First-principles data

monoclinic Pt2Ni6GeSi3 in Pm, no. 6, neutral Si vacancy (site 2 of 3), 24-atom cell
functional: r²SCAN
remark: doubtful: the average over energy may be far from the value at the Fermi level itself, and can even change the other way
DOS near EF (about ±0.4 eV): 0.440 states/eV per atom

rhombohedral RuCoAl4 in R-3m, no. 166, neutral Al vacancy (10-fold site), 24-atom cell
functional: GGA-PBEsol
DOS near EF (about ±0.4 eV): 0.508 states/eV per atom

hexagonal TaWMo2Se8 in P-6m2, no. 187
functional: optB88-vdW
DOS near EF (about ±0.4 eV): 0.204 states/eV per atom

rhombohedral SnSi3C2Ge2 in R3m, no. 160, P atom occupying a C lattice site (next to 4 Si), 12.5% P
functional: GGA-PBEsol
DOS near EF (about ±0.4 eV): 0.129 states/eV per atom

orthorhombic W3Mo in Cmmm, no. 65
functional: r²SCAN
remark: doubtful
DOS near EF (about ±0.4 eV): 0.463 states/eV per atom

HfTi3Si4 in Pm
functional: optB88-vdW
DOS near EF (about ±0.4 eV): 0.395 states/eV per atom

trigonal W2Ta2S3Te3Se2 in P3m1, no. 156
functional: r²SCAN
DOS near EF (about ±0.4 eV): 0.453 states/eV per atom

tetragonal La2Ni2In in P4/mbm, no. 127, neutral Ni-on-In antisite, 30-atom cell
functional: r²SCAN
DOS near EF (about ±0.4 eV): 0.700 states/eV per atom

rhombohedral Zr3Si3N8 in R-3m, no. 166
functional: AM05
DOS near EF (about ±0.4 eV): 0.086 states/eV per atom

hexagonal Ta4NbN5 in P-6m2, no. 187
functional: GGA-PBEsol
DOS near EF (about ±0.4 eV): 0.071 states/eV per atom

monoclinic Ti2TaNbSi8 in Cm, no. 8, neutral Si vacancy (site 4 of 6), 24-atom cell
functional: GGA-PBEsol
DOS near EF (about ±0.4 eV): 0.291 states/eV per atom

rhombohedral Pt3SSe5 in R3, no. 146, Bi atom occupying a Se lattice site (site 2 of 3), 5% Bi
functional: LDA
DOS near EF (about ±0.4 eV): 0.236 states/eV per atom

tetragonal LaRu2Si2 in I4/mmm, no. 139, Sb atom occupying a Si lattice site, 10% Sb
functional: LDA
DOS near EF (about ±0.4 eV): 0.484 states/eV per atom

orthorhombic NbTi3O8 in Cmmm, no. 65, neutral Ti vacancy (site 2 of 2), 24-atom cell
functional: r²SCAN
DOS near EF (about ±0.4 eV): 0.352 states/eV per atom

AuCu3-type LuGa3, neutral Ga vacancy, 32-atom cell
functional: PBEsol+D3(BJ)
remark: doubtful
DOS near EF (about ±0.4 eV): 0.372 states/eV per atom

germanium-I, substitutional P, 1 in 32
functional: GGA-PBEsol
DOS near EF (about ±0.4 eV): 0.198 states/eV per atom

tetragonal Zr4CN3 in P4/mmm, no. 123, neutral N vacancy (site 2 of 2), under +2.4% of biaxial strain in the (001) plane, 32-atom cell
functional: LDA
DOS near EF (about ±0.4 eV): 0.307 states/eV per atom

rhombohedral Ga5PSb4 in R3m, no. 160, Ge atom occupying a Ga lattice site (site 3 of 5), 20% Ge
functional: GGA-PBE
remark: doubtful
DOS near EF (about ±0.4 eV): 0.249 states/eV per atom

trigonal SnSi3Ge4 in P3m1, no. 156, As atom occupying a Ge lattice site (site 2 of 4), 1 in 16
functional: r²SCAN
DOS near EF (about ±0.4 eV): 0.121 states/eV per atom

tetragonal NaAlGe in P4/nmm, no. 129
functional: revPBE
DOS near EF (about ±0.4 eV): 0.148 states/eV per atom

epsilon-tungsten semicarbide, F atom occupying a C lattice site (site 1 of 2), 1 in 9
functional: WC
DOS near EF (about ±0.4 eV): 0.598 states/eV per atom

monoclinic HfWO4 in Pc, no. 7
functional: AM05
DOS near EF (about ±0.4 eV): 0.360 states/eV per atom

monoclinic Ni3PdGe2Si2 in Pm, no. 6
functional: GGA-PBEsol
DOS near EF (about ±0.4 eV): 0.304 states/eV per atom
energy relative to the composition-weighted average of Ni2GeSi and Pd2GeSi in their Pmc21 forms: 16.40 meV per atom

trigonal Ge3Sn in P3m1, no. 156, neutral native Sn interstitial, 32-atom cell
functional: RPBE
DOS near EF (about ±0.4 eV): 0.186 states/eV per atom